r2SCAN + T-matrix and Boltzmann transport gives Ga_C in 4H-SiC (4H polytype, hexagonal (h) C site, charge -1, no free-carrier scattering, 1e20 defects/cm³) (remark: this method missed its lab check on dopants that give free carriers) a ⟨τph-def⁻¹⟩ at 2 THz (mass difference only) of 0.34 ns⁻¹, a ⟨τph-def⁻¹⟩ at 3 THz (mass difference only) of 2.1 ns⁻¹, a ⟨τph-def⁻¹⟩ at 4 THz (mass difference only) of 9.7 ns⁻¹, a ⟨τph-def⁻¹⟩ at 6 THz (mass difference only) of 150 ns⁻¹, a ⟨τph-def⁻¹⟩ at 8 THz (mass difference only) of 120 ns⁻¹ and a ⟨τph-def⁻¹⟩ at 12 THz (mass difference only) of 60 ns⁻¹.